Calculated properties

We ran PET-MAD-S 1.6 (machine-learned potential) on copper germanium selenide (Cmc21, No. 36) and found that its shear modulus (VRH average) is 25.38 GPa, its Hill Young's modulus EH is 67.11 GPa, its energy relative to the Imm2 phase is 8.82 meV atom⁻¹, its isotropic Poisson ratio (VRH) is 0.322, its polycrystalline longitudinal sound velocity is 4.160 km s⁻¹ and its polycrystalline transverse sound velocity is 2.131 km s⁻¹. Experiment gives Cu2GeSe3 (Imm2) a transverse speed of sound of 2.41 km/s (298 K, ultrasonic). Experiment gives Cu2GeSe3 (high-temperature cubic, F-43m) a longitudinal speed of sound of 4.02 km/s (polycrystal, ultrasonic).
We ran PBEsol+DMFT on WNiIrRh (I-4m2, No. 119) and found that its largest local d moment surviving at long times in the paramagnet is 0.161 μB, its largest instantaneous d-shell magnetic moment is 1.247 μB and its quasiparticle mass renormalisation is 1.278.